Calculated properties

formula	case	functional	remark	core-level Ga 2p binding-energy shift (relative to its element's mean in the defect-free film) [eV]
amorphous Ga-Zn-O with Ga:Zn = 2:1	Ga atom (neighbours O at 1.83, 1.84, 1.85 and 1.88 Å; nearest metal Zn at 3.09 Å; 2.07 Å from the defect) at an O vacancy (charge +2; the missing O was bonded to 3 Ga; nearest metals Ga at 2.1 Å, Ga at 2.1 Å, Ga at 2.6 Å, Ga at 2.8 Å and Zn at 2.9 Å)	r²SCAN ΔSCF	not checked against measurements; a learned potential made the glass; without the cell's charged background, about 0.2 eV higher per unit of positive charge	0.57